Simulation summary

RuOF<sub>4</sub>* → RuOF<sub>3</sub>* + F* on Ru(0001) already carrying 13.8 × 10¹⁴ Al adatoms/cm², 1.02 nm² cell / harmonic transition-state theory on r2SCAN+rVV10//rev-vdW-DF2 (remark: the same calculation in rev-vdW-DF2 missed its lab check on clean surfaces' barriers; may be too fast, as any rise to the separated fragments isn't counted; further bonds break past the saddle) / base-10 logarithm of the reactive sticking coefficient at 300 °C 0.0